DFT results

According to TASK, the (110) surface plane of CrIr intermetallic in P4/mmm (5.6 Å film) (remark: doubtful: the cells may be in different spin or electronic states, so their differences needn't come from the stated change) has a density of states within about 0.2 eV of the Fermi level of 0.910 states/eV per atom.
According to r2SCAN, AsPSb$_{2}$Zr$_{4}$ in P$\bar{3}$m1 has a lattice constant a of 3.887 Å and a lattice constant c of 13.36 Å.
According to LDA, neutral antisite Ti on the Mn sublattice (Ti$_{\mathrm{Mn}}$) in TiMo$_{2}$Mn intermetallic in F$\bar{4}$3m (32-atom cell, from the pure elements) (remark: doubtful: it includes the strain energy of another functional's geometry) has a defect formation energy of -0.2 eV.
According to r2SCAN+D3(BJ)+SOC, a neutral Au-on-Zr antisite (13-fold site) in Zr6AuSn2 in P31m (27-atom cell, from the pure elements) (remark: doubtful: it includes the strain energy of another functional's geometry) has a defect formation energy of 1.5 eV.
At the PBEsol+DMFT level, the (100) surface plane of TaFePt$_{2}$ intermetallic in I4/mmm (5.7 Å film) shows a largest lasting moment of a d shell in the paramagnet of 2.690 μB and a largest instantaneous moment of a d shell of 2.834 μB.
According to PBEsol, the (110) surface of Ti3Ru2Pt in P4/mmm (4.4 Å film) (remark: doubtful) has a density of states within about 0.2 eV of the Fermi level of 0.802 states/eV per atom.
According to r2SCAN, AsK$_{2}$Li$_{4}$Sb in Pmm2 has a hole mass (harmonic mean over directions) of 0.407 m_e, a shear modulus (Hill average) of 12.78 GPa, a Young's modulus (Hill average) of 31.50 GPa, a highest zone-centre vibration of the computed cell of 435.6 cm⁻¹, an energy of mixing from KLi2As and KLi2Sb in the Pmmn structure of 7.429 meV/atom and a Poisson's ratio (Hill average) of 0.232.
According to OFR2, a neutral S vacancy (V$_{\mathrm{S}}$) in SSb$_{3}$Zr$_{5}$ in P$\bar{3}$1m (54-atom cell) has a density of states within about 0.4 eV of the Fermi level of 0.558 states/eV per atom.
At the HSE12s level, AsCuGeS(11$\bar{2}$0) surface in R3m (3.8 Å film) shows an ionization potential of 5.8 eV.
At the r2SCAN+D3(BJ) level, Mo$_{3}$S$_{9}$SeW$_{2}$ in Cm shows a mean spacing of the layers of 6.213 Å.
At the HSE06 level, the (110) surface plane of La$_{8}$AgCu$_{2}$ intermetallic in C2/m (5.0 Å film) (remark: doubtful: it includes the strain energy of another functional's geometry) shows a surface energy of 0.8 J/m².
According to PBEsol, YZnAsO in R-3m has a hole mass (harmonic mean over directions) of 0.287 m_e, a shear modulus (Hill average) of 53.20 GPa, a Young's modulus (Hill average) of 135.4 GPa, an elastic constant C11 of 177.9 GPa and an elastic constant C12 of 69.12 GPa.